Simulation summary

Calculations on Ti3Pd4In2 [C2/m] with r²SCAN yield an elastic constant (C44) of 41.2 GPa, an elastic constant (C55) of 33.9 GPa, an elastic constant (C66) of 68.7 GPa, an elastic constant (C15) of 36.0 GPa, an elastic constant (C25) of -34.1 GPa and an elastic constant (C35) of -9.6 GPa.
Calculations on K2Te4O9 [P2_1/c] with r²SCAN yield a distance to the next valence band of 0.00 eV.
Calculations on Ti3NbCo [C2/m] with r²SCAN yield a states at the Fermi level per eV per atom of its element (Ti 3d) of 1.03, a states at the Fermi level per eV per atom of its element (Nb 4d) of 0.82 and a states at the Fermi level per eV per atom of its element (Co 3d) of 0.32.
Calculations on CsLiSnCl6 [P312] with r²SCAN+rVV10 yield an electron density of states mass of 1.4 m_e, an effective density of conduction states at 300 K of 4e+19 per cm³, a distance to the next conduction band of 2.98 eV, a hole mass of 9.2 m_e, a hole density of states mass of 15 m_e and an effective density of valence states at 300 K of 1.5e+21 per cm³.
With r²SCAN, we obtain for Y2AuGe [Amm2] a plasma frequency of 2.76 eV, a rms Fermi velocity of 4.77 ×10⁵ m/s, a resistivity times mean free path of 32.4 ×10⁻¹⁶ Ω m², a lowest plasma frequency of 1.88 eV, a highest plasma frequency of 3.95 eV and a resistivity times mean free path along best axis of 17.5 ×10⁻¹⁶ Ω m².
With r²SCAN+rVV10, we obtain for K5CoO2S [P4/mmm] an electron mass (in the ab plane) of 0.77 m_e and an electron mass (along c) of 1.7 m_e.
With r²SCAN, we obtain for Mn2PdPt9 [P4/mmm] a largest spin moment within a sphere of 4.09 μB.
With r²SCAN shifted to the HSE06 gap, we obtain for Rb2AlF5 [P4/mmm] a refractive index at long wavelengths of 1.37, an electronic permittivity of 1.88, a refractive index at 589 nm of 1.38, a birefringence at long wavelengths of 0.006, a birefringence at 589 nm of 0.007 and a Abbe number of 120.